compound & symmetry & method & remark & result \\
\hline
SrPuGe & P4/nmm & r2SCAN meta-GGA & - & L* 70; a* -3; b* -4; C* 5 \\
MnRhTeO6 & P-31c & r2SCAN+U & metallic, and in good metals electrons carry most of the heat & B/G 2.24; longitudinal speed of sound 5.47 km/s; transverse sound velocity 2.89 km/s; v$_{m}$ 3.23 km/s; Θ$_{D}$ 428 K; minimum lattice thermal conductivity 1.2 W/m·K \\
trigonal CsScSnBr$_{6}$ & P312 & r2SCAN+rVV10 & - & ΔH$_{f}$ -1.58 eV per atom \\
monoclinic TaAsO$_{4}$ & C2/m & r2SCAN+rVV10 shifted to the HSE06 gap & - & long-wavelength limit of the optical refractive index n$_{∞}$ 2.03; high-frequency dielectric constant 4.14; refractive index at 589 nm 2.08; long-wavelength Δn 0.195; refractive-index anisotropy at 589 nm 0.213; Abbe number (ν$_{d}$) 29 \\
cesium cerium fluoride Cs4CeF7 & No. 12 & r2SCAN+U & - & electron effective mass m* 10.00 m_0 \\
cubic Ba$_{2}$PtAuZn$_{6}$ & Fm$\bar{3}$m & r2SCAN meta-GGA & - & unscreened plasma frequency 3.31 eV; rms band velocity at the Fermi level 4.32 ×10⁵ m/s; product of resistivity and mean free path 22.1 ×10⁻¹⁶ Ω m²; spin polarization of the current 22 % \\
monoclinic La$_{4}$Ru$_{2}$Au & Cc & r2SCAN meta-GGA & - & unscreened plasma frequency 1.65 eV; rms band velocity at the Fermi level 2.19 ×10⁵ m/s; product of resistivity and mean free path 42.4 ×10⁻¹⁶ Ω m²; minimum unscreened plasma frequency 1.50 eV; maximum plasma frequency 1.88 eV; resistivity × MFP along the best axis 35.2 ×10⁻¹⁶ Ω m² \\
orthorhombic Mg$_{2}$CuIn$_{3}$ & Cmcm & r2SCAN meta-GGA & - & unscreened free-carrier plasma energy ħω_p 6.72 eV; smallest eigenvalue of the unscreened plasma frequency tensor 5.76 eV; energy of the lowest-lying plasmon 11.68 eV; negative of the ratio of the real to the imaginary part of the permittivity at 633 nm 1.3; total solar absorptance of an opaque surface 18 %; visible transmittance T$_{vis}$ at a film thickness of 10 nm 16 % \\
trigonal TlU(AsO$_{4}$)$_{2}$ & P$\bar{3}$m1 & r2SCAN+U & - & absolute value of the spin moment μ$_{S}$ at the U site (SOC included) 0.82 μ_B; total spin moment (SOC included) 0.93 μB per formula unit \\
trigonal KPuVBr$_{6}$ & P$\bar{3}$1c & r2SCAN+U & - & calculated bandgap energy 1.46 eV \\
monoclinic Sr$_{3}$Pt$_{4}$Zn$_{7}$ & C2/m & r2SCAN meta-GGA & - & ⟨q$_{Bader}$⟩(Sr) 1.38 e; ⟨q$_{Bader}$⟩(Pt) -1.34 e; ⟨q$_{Bader}$⟩(Zn) 0.17 e \\
trigonal calcium antimonide (Ca$_{3}$Sb$_{2}$) & P$\bar{3}$m1 & r2SCAN+rVV10 shifted to the HSE06 gap & - & calculated absorption onset relative to the band gap 0.66 eV; photon energy at which the direct absorption coefficient reaches 10 μm⁻¹ 2.35 eV; direct-transition absorption coefficient α(589 nm) 2.4 per μm; limiting efficiency of a 0.5-micrometre-thick solar cell based on the direct absorption spectrum 13.7 % \\